First-principles data

Task: estimate the PBEsol result for ordered Sr3Si0.5Ge0.5O (Imm2) (at 1 gigapascals) (remark: without LO-TO splitting).
Answer: top zone-centre optical mode 356 1/cm